DFT results

Crystal  Case  Method  Remark  Result
the reaction Ru(CH2CHCH2)* → Ru* + CH2CHCH2* on Ru(0001)  -  r2SCAN+rVV10//rev-vdW-DF2  the same calculation in rev-vdW-DF2 missed its lab check  activation energy from the adsorbed reactant 0.38 eV
Mo(C6H6)2(a) → Mo(C6H6)(a) + C6H6(a) on the molybdenum (321) surface  -  optB88-vdW//rev-vdW-DF2  the same calculation in rev-vdW-DF2 missed its lab check; DFT didn't follow the whole path  activation energy from the adsorbed reactant 0.14 eV; transition-state energy referenced to the vapour-phase reactant -4.42 eV
splitting of molecularly adsorbed H2 into 2 H adatoms on the Si-terminated IrSi(011) facet (axes ordered b < a < c)  -  r2SCAN+rVV10//rev-vdW-DF2  the same calculation in rev-vdW-DF2 missed its lab check; the saddle is mainly another motion than the bond's breaking  activation energy from the adsorbed reactant 0.40 eV; transition-state energy referenced to the vapour-phase reactant 0.33 eV
dissociation step *HCOOH → *HCO + *OH on Cl/Rh(111) with 6.0 Cl atoms per nm² already on the surface  surface cell area 1.01 nm²  r2SCAN+rVV10//rev-vdW-DF2  the same calculation in rev-vdW-DF2 missed its lab check on clean surfaces' barriers; the barrier may be too high, as the path starts above the reactants' lowest state; the slab's lower magnetic state isn't used  activation energy from the adsorbed reactant 1.20 eV; transition-state energy relative to the separately adsorbed products 0.68 eV; transition-state energy referenced to the vapour-phase reactant 0.27 eV; ETS(covered) − ETS(clean), both relative to the gas phase 0.75 eV